Computed values

When TiNiPd$_{2}$ in No. 123 is calculated with DFT (r2SCAN), the bulk modulus is 202 GPa. When Cs$_{3}$AuI$_{2}$ in No. 164 is calculated with r²SCAN, without spin-orbit coupling, over all directions, the mean electron mass is 0.55 electron masses. We ran DFT (r2SCAN) on Na$_{2}$BeO$_{2}$ in No. 72 and found that its density is 2.86 g/cm³, its energy above competing phases is -9 meV/atom and its cohesive energy is 4.40 eV/atom. We ran RPBE on the (100) surface of PdPt2Ag12Au21 in P-1 and found that its surface energy is 0.6 J/m².